{"compound": "amorphous In-Ga-O with In:Ga = 1:1", "system": "Ga atom (neighbours O at 1.79, 1.87, 1.87 and 2.00 Å; nearest metal In at 3.01 Å; 2.3 Å from the defect) at an O vacancy (charge +2; the missing O was bonded to 1 In and 3 Ga; nearest metals Ga at 2.2 Å, Ga at 2.3 Å, Ga at 2.3 Å, In at 2.7 Å and Ga at 3.0 Å)", "method": "r2SCAN meta-GGA", "remark": "not checked against measurements; a learned potential made the glass; without the cell's charged background, about 0.2 eV higher per unit of positive charge; with the core hole its sign may differ", "initial-state ΔBE(Ga 1s) vs. the Ga mean in the defect-free film [eV]": 0.52, "initial-state contribution to the Ga 1s binding energy shift, referenced to the same atom with no defect present [eV]": 0.63}
{"compound": "a-InGaZnO (In:Ga:Zn = 1:4:1)", "system": "Ga atom (bonded to 5 O; 3.86 Å from the defect) at an O vacancy holding one H (charge -1; as H on metal; the missing O was bonded to 1 In, 2 Ga and 1 Zn; nearest metals Zn at 2.1 Å, In at 2.2 Å, Ga at 2.2 Å, Ga at 2.8 Å and Zn at 3.1 Å)", "method": "r2SCAN meta-GGA", "remark": "not checked against measurements; a learned potential made the glass; it may ionize in a larger cell; metals trap two of the electrons, and in HSE06 such forms are almost never as stable as charge +1; without the cell's charged background, about 0.2 eV higher per unit of positive charge; with the core hole its sign may differ", "initial-state ΔBE(Ga 1s) vs. the Ga mean in the defect-free film [eV]": 0.23, "initial-state contribution to the Ga 1s binding energy shift, referenced to the same atom with no defect present [eV]": 0.21}
{"compound": "a-InGaZnO (In:Ga:Zn = 1:3:2)", "system": "Ga atom (neighbours O at 1.83, 1.84, 1.85 and 1.85 Å; nearest metal Zn at 2.90 Å; 2.33 Å from the defect) at an O vacancy (charge +2; the missing O was bonded to 1 In, 2 Ga and 1 Zn; nearest metals In at 2.0 Å, Ga at 2.3 Å, Zn at 2.4 Å, Ga at 2.4 Å and In at 2.7 Å)", "method": "r2SCAN meta-GGA", "remark": "not checked against measurements; a learned potential made the glass; includes a lasting rearrangement of the glass; without the cell's charged background, about 0.2 eV higher per unit of positive charge; with the core hole its sign may differ", "initial-state ΔBE(Ga 1s) vs. the Ga mean in the defect-free film [eV]": 0.15, "initial-state contribution to the Ga 1s binding energy shift, referenced to the same atom with no defect present [eV]": 0.29}
{"compound": "amorphous In-Ga-O with In:Ga = 1:2", "system": "Ga atom (bonded to 5 O; 3.89 Å from the defect) at an O vacancy holding one H (charge +1; as H on metal; the missing O was bonded to 1 In and 2 Ga; nearest metals Ga at 1.8 Å, Ga at 1.9 Å, In at 2.1 Å, Ga at 3.0 Å and Ga at 3.3 Å)", "method": "r2SCAN meta-GGA", "remark": "not checked against measurements; a learned potential made the glass; without the cell's charged background, about 0.2 eV higher per unit of positive charge; with the core hole its sign may differ", "initial-state ΔBE(Ga 1s) vs. the Ga mean in the defect-free film [eV]": 0.16, "initial-state contribution to the Ga 1s binding energy shift, referenced to the same atom with no defect present [eV]": 0.38}
{"compound": "amorphous Ga-Zn-O with Ga:Zn = 5:1", "system": "Ga atom (bonded to 4 O; 3.19 Å from the defect) at an O vacancy (charge +2; the missing O was bonded to 3 Ga; nearest metals Ga at 1.8 Å, Ga at 1.9 Å, Ga at 2.6 Å, Ga at 3.2 Å and Ga at 3.3 Å)", "method": "r2SCAN meta-GGA", "remark": "not checked against measurements; a learned potential made the glass; includes a lasting rearrangement of the glass; without the cell's charged background, about 0.2 eV higher per unit of positive charge; with the core hole its sign may differ", "initial-state ΔBE(Ga 1s) vs. the Ga mean in the defect-free film [eV]": 0.00, "initial-state contribution to the Ga 1s binding energy shift, referenced to the same atom with no defect present [eV]": -0.05}
{"compound": "amorphous Ga2O3", "system": "Ga atom (bonded to 5 O; 2.85 Å from the defect) at interstitial H (charge -1; as H on metal; nearest metals Ga at 1.6 Å, Ga at 2.8 Å, Ga at 2.9 Å, Ga at 3.0 Å and Ga at 3.2 Å)", "method": "r2SCAN meta-GGA", "remark": "not checked against measurements; a learned potential made the glass; usually not the lowest form at this charge; without the cell's charged background, about 0.2 eV higher per unit of positive charge; with the core hole its sign may differ", "initial-state ΔBE(Ga 1s) vs. the Ga mean in the defect-free film [eV]": -0.09, "initial-state contribution to the Ga 1s binding energy shift, referenced to the same atom with no defect present [eV]": -0.32}
{"compound": "amorphous In-Ga-O with In:Ga = 1:5", "system": "Ga atom (bonded to 4 O; 3.94 Å from the defect) at an O vacancy holding one H (charge -1; as H on metal; the missing O was bonded to 4 Ga; nearest metals Ga at 1.4 Å, Ga at 1.8 Å, Ga at 2.3 Å, Ga at 2.5 Å and Ga at 3.3 Å)", "method": "r2SCAN meta-GGA", "remark": "not checked against measurements; a learned potential made the glass; it may ionize in a larger cell; metals trap two of the electrons, and in HSE06 such forms are almost never as stable as charge +1; without the cell's charged background, about 0.2 eV higher per unit of positive charge; with the core hole its sign may differ", "initial-state ΔBE(Ga 1s) vs. the Ga mean in the defect-free film [eV]": 0.11, "initial-state contribution to the Ga 1s binding energy shift, referenced to the same atom with no defect present [eV]": -0.09}
{"compound": "a-InGaZnO (In:Ga:Zn = 3:2:1)", "system": "Ga atom (bonded to 4 O; to 5 O without the defect; 3.43 Å from the defect) at interstitial H (charge -1; as a hydroxyl; nearest metals Ga at 2.4 Å, In at 2.8 Å, In at 3.0 Å, In at 3.2 Å and Ga at 3.2 Å)", "method": "r2SCAN meta-GGA", "remark": "not checked against measurements; a learned potential made the glass; it may ionize in a larger cell; metals trap two of the electrons, and in HSE06 such forms are almost never as stable as charge +1; includes a lasting rearrangement of the glass; without the cell's charged background, about 0.2 eV higher per unit of positive charge; with the core hole its sign may differ", "initial-state ΔBE(Ga 1s) vs. the Ga mean in the defect-free film [eV]": -0.20, "initial-state contribution to the Ga 1s binding energy shift, referenced to the same atom with no defect present [eV]": -0.02}
{"compound": "amorphous Ga-Zn-O with Ga:Zn = 1:2", "system": "Ga atom (bonded to 4 O; 2.44 Å from the defect) at an O vacancy with one H 2.1 Å away (charge +1; as H on metal; the missing O was bonded to 3 Ga; the metals nearest to the vacant site are Ga at 1.9 Å, Ga at 2.2 Å, Ga at 2.4 Å, Zn at 2.6 Å and Zn at 2.7 Å)", "method": "r2SCAN meta-GGA", "remark": "not checked against measurements; a learned potential made the glass; without the cell's charged background, about 0.2 eV higher per unit of positive charge; with the core hole its sign may differ", "initial-state ΔBE(Ga 1s) vs. the Ga mean in the defect-free film [eV]": -0.02, "initial-state contribution to the Ga 1s binding energy shift, referenced to the same atom with no defect present [eV]": 0.22}
{"compound": "a-InGaZnO (In:Ga:Zn = 2:1:1)", "system": "Ga atom (bonded to 4 O; 3.64 Å from the defect) at interstitial H (charge +1; as a hydroxyl; nearest metals Ga at 2.3 Å, In at 2.6 Å, In at 2.8 Å, Ga at 3.1 Å and In at 3.2 Å)", "method": "r2SCAN meta-GGA", "remark": "not checked against measurements; a learned potential made the glass; includes a lasting rearrangement of the glass; without the cell's charged background, about 0.2 eV higher per unit of positive charge; with the core hole its sign may differ", "initial-state ΔBE(Ga 1s) vs. the Ga mean in the defect-free film [eV]": -0.32, "initial-state contribution to the Ga 1s binding energy shift, referenced to the same atom with no defect present [eV]": -0.05}
{"compound": "a-InGaZnO (In:Ga:Zn = 2:1:2)", "system": "Ga atom (bonded to 4 O; 3.94 Å from the defect) at an O vacancy holding one H (charge -1; as H on metal; the missing O was bonded to 2 In and 2 Zn; nearest metals In at 2.0 Å, Zn at 2.0 Å, In at 2.1 Å, Zn at 2.3 Å and Ga at 3.4 Å)", "method": "r2SCAN meta-GGA", "remark": "not checked against measurements; a learned potential made the glass; it may ionize in a larger cell; metals trap two of the electrons, and in HSE06 such forms are almost never as stable as charge +1; without the cell's charged background, about 0.2 eV higher per unit of positive charge; with the core hole its sign may differ", "initial-state ΔBE(Ga 1s) vs. the Ga mean in the defect-free film [eV]": 0.05, "initial-state contribution to the Ga 1s binding energy shift, referenced to the same atom with no defect present [eV]": 0.13}
{"compound": "amorphous In-Ga-O with In:Ga = 2:1", "system": "Ga atom (bonded to 5 O; 2.37 Å from the defect) at interstitial H (charge +1; as a hydroxyl; nearest metals Ga at 2.4 Å, In at 2.6 Å, Ga at 2.7 Å, In at 2.7 Å and Ga at 2.8 Å)", "method": "r2SCAN meta-GGA", "remark": "not checked against measurements; a learned potential made the glass; without the cell's charged background, about 0.2 eV higher per unit of positive charge; with the core hole its sign may differ", "initial-state ΔBE(Ga 1s) vs. the Ga mean in the defect-free film [eV]": 0.18, "initial-state contribution to the Ga 1s binding energy shift, referenced to the same atom with no defect present [eV]": 0.34}
{"compound": "amorphous Ga-Zn-O with Ga:Zn = 1:1", "system": "Ga atom (with a share of the trapped electrons; neighbours O at 1.89, 1.93 and 1.98 Å; nearest metal Ga at 2.54 Å; 1.55 Å from the defect) at an O vacancy (charge 0; the missing O was bonded to 2 Ga and 1 Zn; nearest metals Ga at 1.5 Å, Ga at 1.7 Å, Zn at 2.5 Å, Ga at 3.5 Å and Ga at 3.8 Å)", "method": "r2SCAN meta-GGA", "remark": "not checked against measurements; a learned potential made the glass; with the core hole its sign may differ", "initial-state ΔBE(Ga 1s) vs. the Ga mean in the defect-free film [eV]": 0.47, "initial-state contribution to the Ga 1s binding energy shift, referenced to the same atom with no defect present [eV]": 0.27}
{"compound": "amorphous In-Ga-Zn oxide (In:Ga:Zn = 1:3:6)", "system": "Ga atom (bonded to 4 O; 2.58 Å from the defect) at an O vacancy (charge +2; the missing O was bonded to 1 Ga and 3 Zn; nearest metals Zn at 1.7 Å, Ga at 2.3 Å, Ga at 2.6 Å, Zn at 2.8 Å and Zn at 2.8 Å)", "method": "r2SCAN meta-GGA", "remark": "not checked against measurements; a learned potential made the glass; includes a lasting rearrangement of the glass; without the cell's charged background, about 0.2 eV higher per unit of positive charge; with the core hole its sign may differ", "initial-state ΔBE(Ga 1s) vs. the Ga mean in the defect-free film [eV]": -0.40, "initial-state contribution to the Ga 1s binding energy shift, referenced to the same atom with no defect present [eV]": 0.20}
{"compound": "amorphous In-Ga-Zn oxide (In:Ga:Zn = 1:2:1)", "system": "Ga atom (bonded to 5 O; 3.97 Å from the defect) at an O vacancy holding two H (charge 0; as two H on metals; the missing O was bonded to 2 Ga and 1 Zn; nearest metals Zn at 1.7 Å, Ga at 1.9 Å, Ga at 2.1 Å, Ga at 3.1 Å and Zn at 3.3 Å)", "method": "r2SCAN meta-GGA", "remark": "not checked against measurements; a learned potential made the glass; with the core hole its sign may differ", "initial-state ΔBE(Ga 1s) vs. the Ga mean in the defect-free film [eV]": -0.04, "initial-state contribution to the Ga 1s binding energy shift, referenced to the same atom with no defect present [eV]": -0.06}
{"compound": "amorphous InGaZnO4", "system": "Ga atom (with a share of the trapped electrons; neighbours O at 1.89, 1.92 and 2.00 Å; nearest metal Zn at 2.60 Å; 1.37 Å from the defect) at an O vacancy holding one H (charge -1; as H on metal; the missing O was bonded to 2 Ga and 1 Zn; nearest metals Ga at 1.4 Å, Zn at 1.9 Å, Ga at 2.3 Å, Ga at 3.0 Å and Zn at 3.4 Å)", "method": "r2SCAN meta-GGA", "remark": "not checked against measurements; a learned potential made the glass; it may ionize in a larger cell; metals trap two of the electrons, and in HSE06 such forms are almost never as stable as charge +1; without the cell's charged background, about 0.2 eV higher per unit of positive charge; with the core hole its sign may differ", "initial-state ΔBE(Ga 1s) vs. the Ga mean in the defect-free film [eV]": -0.38, "initial-state contribution to the Ga 1s binding energy shift, referenced to the same atom with no defect present [eV]": -0.27}
{"compound": "amorphous In-Ga-Zn oxide (In:Ga:Zn = 2:3:1)", "system": "Ga atom (bonded to 5 O; 3.97 Å from the defect) at interstitial H (charge +1; as a hydroxyl; nearest metals Ga at 2.5 Å, Zn at 2.6 Å, Zn at 2.8 Å, In at 2.9 Å and In at 2.9 Å)", "method": "r2SCAN meta-GGA", "remark": "not checked against measurements; a learned potential made the glass; without the cell's charged background, about 0.2 eV higher per unit of positive charge; with the core hole its sign may differ", "initial-state ΔBE(Ga 1s) vs. the Ga mean in the defect-free film [eV]": 0.20, "initial-state contribution to the Ga 1s binding energy shift, referenced to the same atom with no defect present [eV]": -0.02}
{"compound": "a-InGaZnO (In:Ga:Zn = 2:1:3)", "system": "Ga atom (bonded to 4 O; 3.21 Å from the defect) at an O vacancy (charge 0; the missing O was bonded to 3 In; nearest metals In at 1.9 Å, In at 2.0 Å, In at 2.6 Å, Ga at 2.7 Å and Ga at 3.2 Å)", "method": "r2SCAN meta-GGA", "remark": "not checked against measurements; a learned potential made the glass; with the core hole its sign may differ", "initial-state ΔBE(Ga 1s) vs. the Ga mean in the defect-free film [eV]": 0.27, "initial-state contribution to the Ga 1s binding energy shift, referenced to the same atom with no defect present [eV]": 0.10}
{"compound": "amorphous In-Ga oxide (In:Ga = 3:1)", "system": "Ga atom (bonded to 4 O; to 5 O without the defect; 2.40 Å from the defect) at an O vacancy (charge +2; the missing O was bonded to 3 In and 1 Ga; nearest metals In at 1.9 Å, In at 2.2 Å, Ga at 2.4 Å, In at 2.6 Å and In at 3.3 Å)", "method": "r2SCAN meta-GGA", "remark": "not checked against measurements; a learned potential made the glass; without the cell's charged background, about 0.2 eV higher per unit of positive charge; with the core hole its sign may differ", "initial-state ΔBE(Ga 1s) vs. the Ga mean in the defect-free film [eV]": 0.32, "initial-state contribution to the Ga 1s binding energy shift, referenced to the same atom with no defect present [eV]": 0.23}
{"compound": "amorphous Ga-Zn oxide (Ga:Zn = 2:1)", "system": "Ga atom (bonded to 4 O; 3.98 Å from the defect) at interstitial H (charge +1; as a hydroxyl; nearest metals Zn at 2.3 Å, Ga at 2.4 Å, Zn at 2.8 Å, Ga at 3.0 Å and Ga at 3.1 Å)", "method": "r2SCAN meta-GGA", "remark": "not checked against measurements; a learned potential made the glass; without the cell's charged background, about 0.2 eV higher per unit of positive charge; with the core hole its sign may differ", "initial-state ΔBE(Ga 1s) vs. the Ga mean in the defect-free film [eV]": -0.25, "initial-state contribution to the Ga 1s binding energy shift, referenced to the same atom with no defect present [eV]": -0.07}